Simulation summary

| Formula | Space group | System | Theory | Remark | Result |
|---|---|---|---|---|---|
| ordered Ta₀.₅Nb₀.₅C | C2/m, #12 | - | DFT (PBEsol) | - | volume 11.0 Å³ per atom |
| Na₂Cu₂TeO₆ | C2/m, #12 | point defect Ta_Te, site fraction 1/4 | DFT (PBEsol) | - | calculated widest gap near the Fermi level 0.262 eV; calculated gap between filled and empty levels 0.160 eV |
| Si₄C | Cm, #8 | neutral point defect V_Si (site 1 of 8), 30-atom cell, Si-rich growth conditions | optB88-vdW | doubtful: it includes the strain energy of another functional's geometry | defect formation energy -0.41 eV |
| Ta3NbS8 | P-3m1 | sheet, 2 layers | rVV10 | - | calculated band gap 0.00 eV |
| SnGe3Si2N8 | Pm | neutral Ge vacancy (site 3 of 3), 28-atom cell, from the pure elements | DFT (PBE) | - | defect formation energy 8.33 eV |
| HfLiGa | P-6m2 | (11-20) surface, 4.4 Å film | DFT (PBEsol) | - | density of states within about 0.2 eV of the Fermi level 1.155 states/eV per atom |
| lead diiodide | P6₃mc, #186 | sheet, N = 2 layers | HSE06@PBE | - | electron affinity 3.59 eV |
| CoNiSi₄ | R-3m, #166 | neutral point defect V_Co, 24-atom supercell, referenced to the pure elements | DFT (PBEsol) | - | defect formation energy 3.14 eV |
| LiGaSe2 | - | (11-20) film, about 8 Å thick (on the ordered crystal's own axes) | DFT (PBE) | - | ionization potential 5.75 eV |
| MgHg₂STe₂ (11-20) | P3m1, #156 | 8.9 Å thick layer | DFT (PBEsol) | - | surface energy 0.19 J/m² |
| ScGeSi | F222, #22 | - | DFT (r2SCAN) | - | density of states within about 0.4 eV of the Fermi level 0.407 states/eV per atom |
| ordered Ga₀.₅Al₀.₅P | Cm, #8 | point defect Ni_Al (site 1 of 2), 25% Ni doping | DFT (PBEsol) | - | lattice constant a 12.64 Å; lattice constant b 3.824 Å; lattice constant c 6.605 Å; mean distance from the doped site to its 4 nearest neighbours 2.191 Å; change in volume per atom -3.250 % |